Computed values

HISS gives interstitial H in amorphous InGaZnO4 (cooled at 270 K/ps) (168-atom sample no. 6, Fermi level at the conduction band minimum, against ½H2) (remark: a learned potential made the glass; not checked against measurements; includes a lasting rearrangement of the glass) a formation energy of a hydroxyl with two nearby trapped electrons at the most stable site in charge state -1 of -0.81 eV.